InB5P6 (R3) | DFT-PBEsol | hole conductivity effective mass (directional harmonic mean) 0.354 m_0 | Hill-averaged shear modulus GH 107.4 GPa | modulus of elasticity (Hill average) 255.4 GPa | c11 295.8 GPa | c12 75.53 GPa
Al3P2As (P3m1) | DFT-PBEsol | volume per atom 21.3 Å^3/atom
Fr2CdH4 (I4/mmm), +3.6% shear strain between [001] and [110] | r2SCAN+D3(BJ) | energy relative to the unstrained structure 0.568 meV per atom | shear stress 0.249 GPa
Fe₃VZr₂ (R3̄m) | r2SCAN+rVV10 (remark: doubtful) | magnetic moment per atom 0.64 μ_B/atom
HgS₂Zn (Pmn2₁) | PET-OMAD-S (machine-learned potential) | polycrystalline shear wave velocity 1.658 km s⁻¹ | elastic-constant Debye temperature TD 195.2 K
Na₂O₄PTl (I4̄2m) | MACE-MPA-0 (machine-learned potential) | wavenumber of the lowest-lying optical phonon at the Brillouin zone centre (negative if imaginary) 32.69 cm⁻¹
Mg4AlNbO8 (F-43m) | LAK (remark: doubtful) | CBM effective mass 3.07 m_0
Ru₂SiZr (Fm3̄m) | DFT (LDA) | computed minimum direct band gap 0.287 eV
Se₃Zr (P2₁/m) | r2SCAN+D3(BJ) | average nearest-neighbor distance around Zr (CN = 8) 2.777 Å
FeGeZr₂ (P2₁/m) | DFT-PBEsol | volume per atom 17.3 Å^3/atom
Ca4H5F3 (P-43m) | DFT-HSE06 | computed band-gap energy 4.61 eV
K₃RbS₂ (P4̄m2) | DFT-HSE06 | crystallographic density Dx 2.083 g/cm3 | average nearest-neighbour interatomic distance 3.248 Å | a-axis lattice constant 5.319 Å | length of lattice vector c 7.521 Å | mean bond length between the Rb site and its 4 nearest neighbours 3.286 Å
Ta4InGeN2 (P-6m2), on the lattice of V4InGeN2 | optB86b-vdW | electronic density of states near the Fermi level (within about 0.2 eV) 0.380 states/eV per atom
BaHgZn2Ga (Imm2), at 2 GPa | MACE-MPA-0 (machine-learned potential) (remark: without LO-TO splitting) | highest phonon wavenumber at q = 0 (without LO–TO splitting) 147 cm⁻¹
TaNi2Cu (I-4m2) | DFT-HSE06 | electronic density of states near the Fermi level (within about 0.2 eV) 0.811 states/eV per atom | average Fermi velocity 2.320 10⁵ m/s
Ni₃Rh₂ (Immm) | SevenNet-l3i5 (machine-learned potential) (remark: without LO-TO splitting) | highest phonon wavenumber at q = 0 (without LO–TO splitting) 231 cm⁻¹